r²SCAN run on BaTiO₃(0 0 1) slab (space group P4mm), tetragonal perovskite structure, 16.5 Å slab, with a stepped cut in a cell of 7.94 × 7.94 Å, on one of the slab's two faces, for the Ti atom 1.92 Å below the outermost atom (remark: in r2SCAN the structure is unstable, or nearly so, even before it's strained; may depend on the slab's thickness) finished: QTAIM atomic charge = 2.22 e, shortest titanium-oxygen distance = 1.781 angstrom
RPBE//r2SCAN+rVV10 run on adsorbate-free Ta(110), reaction InMe3 → InMe2* + Me* (dissociative adsorption), 1.23 nm² cell (remark: not checked against measurements) finished: E_ads before reaction (negative = bound) = -0.92 eV, energy of the product relative to the separated reactants = -1.81 eV, energy of reaction from isolated reactants to product, at the best site identified = -1.97 eV